First-principles data

crystal, case, method, result
reactant complex (RC) of the protolysis Ta(CH3)3Cl2(g) + HCOOH(g) → Ta(HCOO)(CH3)3Cl(g) + HCl(g), in the singlet electronic state, ωB97X-D3(BJ), molar entropy at 298 K and 1 bar referenced to the isolated reactants -165.2 J/(mol K); sum of Hirshfeld charges on the atoms of the first reactant -0.13 e
gas-phase MoCl4 + GeH3 abstraction product complex before separation into MoCl3 and GeH3Cl, on the quartet potential energy surface, ωB97X-D3(BJ), molar entropy at 298 K and 1 bar referenced to the isolated reactants -132.1 J/(mol K); sum of Hirshfeld charges on the atoms of the first reactant -0.26 e; net spin population on the first reactant fragment 2.98